Tl3InGa2C3 (P-62m), (10-10) face, 5.3 Å thin film
functional: DFT (PBEsol)
avg. NN distance rNN: 2.256 angstrom
film thickness (nucleus to nucleus): 5.188 angstrom
min. internuclear distance: 1.939 angstrom

Ag3SnP7 (P21/m), (010) face, 5.5 Å thin film
functional: DFT (PBEsol)
avg. NN distance rNN: 2.280 angstrom
film thickness (nucleus to nucleus): 4.314 angstrom
min. internuclear distance: 2.171 angstrom

Co2NiSi6 (P-3m1), (11-20) surface, 3.8 Å film
functional: DFT-LDA
avg. NN distance rNN: 2.259 angstrom
film thickness (nucleus to nucleus): 2.046 angstrom
min. internuclear distance: 2.240 angstrom

SrTe2 (Pa-3), (001) face, 7.9 Å thin film
functional: DFT (PBE)
avg. NN distance rNN: 2.956 angstrom
film thickness (nucleus to nucleus): 5.790 angstrom
min. internuclear distance: 2.790 angstrom

Mg3Li2Au (P-3m1), (10-10) face, 16.1 Å thin film
functional: DFT (PBEsol)
avg. NN distance rNN: 2.766 angstrom
film thickness (nucleus to nucleus): 15.10 angstrom
min. internuclear distance: 2.686 angstrom

ordered PdGe0.5Si0.5 (Pmc21), (010) face, 12.5 Å thin film
functional: DFT (PBE)
avg. NN distance rNN: 2.462 angstrom
film thickness (nucleus to nucleus): 11.30 angstrom
min. internuclear distance: 2.380 angstrom

BaYbPBr (R3m), (11-20) surface, 6.7 Å film
functional: DFT (PBE)
avg. NN distance rNN: 2.879 angstrom
film thickness (nucleus to nucleus): 4.805 angstrom
min. internuclear distance: 2.731 angstrom

Cd2HgSeTe2 (P3m1), (11-20) face, 6.7 Å thin film
functional: DFT (PBEsol)
avg. NN distance rNN: 2.695 angstrom
film thickness (nucleus to nucleus): 5.077 angstrom
min. internuclear distance: 2.596 angstrom

Nb3AsP2 (Imm2), (010) face, 5.1 Å thin film
functional: DFT (PBE)
avg. NN distance rNN: 2.479 angstrom
film thickness (nucleus to nucleus): 3.621 angstrom
min. internuclear distance: 2.389 angstrom

CuAlO2 (Pna21), (100) surface, 5.2 Å film
functional: DFT (PBEsol)
avg. NN distance rNN: 1.812 angstrom
film thickness (nucleus to nucleus): 3.096 angstrom
min. internuclear distance: 1.757 angstrom

beta-plumbous oxide, sheet, layer number N = 1
functional: r2SCAN+D3(BJ)
avg. NN distance rNN: 2.223 angstrom
thickness between the outermost atoms: 2.727 angstrom
cell parameter a: 4.712 angstrom
length of lattice vector b: 5.584 angstrom

aluminum(III) oxide (Al2O3), (0001) film, thickness ≈ 9 Å, In substituted for the outermost Al
functional: DFT (PBEsol)
avg. NN distance rNN: 1.837 angstrom
thickness between the outermost atoms: 7.457 angstrom
first-neighbor distance from a substitutional site to the film's host atoms: 1.953 angstrom

Ti2CrSi6 (C222), (001) face, 19.3 Å thin film
functional: DFT (PBE)
remark: doubtful
avg. NN distance rNN: 2.503 angstrom
film thickness (nucleus to nucleus): 17.32 angstrom
min. internuclear distance: 2.478 angstrom

MoGeSi (I4mm), (100) face, 6.6 Å thin film
functional: DFT (PBE)
avg. NN distance rNN: 2.579 angstrom
film thickness (nucleus to nucleus): 5.091 angstrom
min. internuclear distance: 2.530 angstrom

TaN (P-62m), (10-10) surface, 10.6 Å film
functional: DFT (PBE)
avg. NN distance rNN: 2.029 angstrom
film thickness (nucleus to nucleus): 9.033 angstrom
min. internuclear distance: 1.927 angstrom

rock salt NaCl, (110) face, 21.8 Å thin film
functional: DFT (PBEsol)
avg. NN distance rNN: 2.769 angstrom
film thickness (nucleus to nucleus): 19.85 angstrom
min. internuclear distance: 2.692 angstrom

NiCuSb2 (P-3m1), (10-10) face, 7.0 Å thin film
functional: r2SCAN meta-GGA
avg. NN distance rNN: 2.507 angstrom
film thickness (nucleus to nucleus): 5.656 angstrom
min. internuclear distance: 2.456 angstrom

tantalum diantimonide (TaSb2) (C2/m), (001) face, 21.4 Å thin film
functional: DFT (PBEsol)
avg. NN distance rNN: 2.825 angstrom
film thickness (nucleus to nucleus): 19.79 angstrom
min. internuclear distance: 2.782 angstrom

CdO (Fm-3m), (001) surface, 20.9 Å film
functional: DFT-LDA
avg. NN distance rNN: 2.325 angstrom
film thickness (nucleus to nucleus): 18.64 angstrom
min. internuclear distance: 2.317 angstrom

SnPtSe3S, sheet
functional: r2SCAN meta-GGA
avg. NN distance rNN: 2.496 angstrom
thickness between the outermost atoms: 2.891 angstrom
cell parameter a: 3.733 angstrom
length of lattice vector b: 6.450 angstrom
mean nearest-neighbour (NN) distance of selenium for a coordination number of 3: 2.596 angstrom
mean nearest-neighbour (NN) distance of sulfur for a coordination number of 3: 2.533 angstrom

MoSeTe (P63mc), sheet, number of layers: 2
functional: PBE+D3(BJ)
avg. NN distance rNN: 2.595 angstrom
thickness between the outermost atoms: 10.10 angstrom
average interlayer spacing: 6.604 angstrom

vacancy-ordered double perovskite cesium hexabromostannate(IV) (Fm-3m), (111) face, 18.7 Å thin film
functional: r2SCAN meta-GGA
avg. NN distance rNN: 2.898 angstrom
film thickness (nucleus to nucleus): 15.72 angstrom
min. internuclear distance: 2.621 angstrom

barium silicide (BaSi2) (P6/mmm), (11-20) face, 4.1 Å thin film
functional: DFT (PBEsol)
avg. NN distance rNN: 2.686 angstrom
film thickness (nucleus to nucleus): 2.443 angstrom
min. internuclear distance: 2.287 angstrom

Mo2Ga5 (P4/mbm), (100) face, 4.6 Å thin film
functional: DFT (PBE)
avg. NN distance rNN: 2.551 angstrom
film thickness (nucleus to nucleus): 4.642 angstrom
min. internuclear distance: 2.513 angstrom

B2 YRh, (110) face, 19.1 Å thin film
functional: DFT (PBEsol)
avg. NN distance rNN: 2.880 angstrom
film thickness (nucleus to nucleus): 16.90 angstrom
min. internuclear distance: 2.754 angstrom

alpha-stannous sulfide (Pnma), (010) face, 6.0 Å thin film
functional: DFT (PBE)
avg. NN distance rNN: 2.515 angstrom
film thickness (nucleus to nucleus): 3.792 angstrom
min. internuclear distance: 2.429 angstrom

pyrite copper disulphide, (001) face, 5.7 Å thin film
functional: r2SCAN meta-GGA
avg. NN distance rNN: 2.152 angstrom
film thickness (nucleus to nucleus): 4.101 angstrom
min. internuclear distance: 2.045 angstrom

Li4Cl3Br (R-3m), (11-20) surface, 5.6 Å film
functional: DFT (PBE)
avg. NN distance rNN: 2.499 angstrom
film thickness (nucleus to nucleus): 4.003 angstrom
min. internuclear distance: 2.419 angstrom

SnSi2CGe2 (P3m1), (11-20) face, 5.7 Å thin film
functional: r2SCAN meta-GGA
avg. NN distance rNN: 2.175 angstrom
film thickness (nucleus to nucleus): 4.792 angstrom
min. internuclear distance: 1.775 angstrom

tungsten diphosphide (WP2) (C2/m), (100) face, 14.8 Å thin film
functional: DFT (PBEsol)
avg. NN distance rNN: 2.397 angstrom
film thickness (nucleus to nucleus): 13.09 angstrom
min. internuclear distance: 2.200 angstrom

ScNbSe2Te2 (Pmn21), sheet, number of layers: 2
functional: PBE+D3(BJ)
avg. NN distance rNN: 2.682 angstrom
thickness between the outermost atoms: 10.41 angstrom
average interlayer spacing: 6.593 angstrom

La2Ni2In (P4/mbm), (101) face, 3.5 Å thin film
functional: DFT (PBE)
avg. NN distance rNN: 2.632 angstrom
film thickness (nucleus to nucleus): 3.056 angstrom
min. internuclear distance: 2.543 angstrom